Calculated properties

Calculations on Ga2Au2SSe3 (P3m1) with PBE+D3(BJ) yield a DOS within ~0.2 eV of EF of 0.316 states/eV per atom.